cubic platinum dialuminide (Fm-3m), cubic fluorite phase, [111] tensile loading, zero lateral and shear stresses by DFT (r2SCAN) (remark: past the first instability in r2SCAN) → shortest Pt-Al distance (among the unstrained crystal's neighbours, at the highest stress) 2.53 Å, longest Pt-Al distance (among the unstrained crystal's neighbours, at the highest stress) 3.26 Å, shortest Al-Al distance (among the unstrained crystal's neighbours, at the highest stress) 2.98 Å, longest Al-Al distance (among the unstrained crystal's neighbours, at the highest stress) 3.33 Å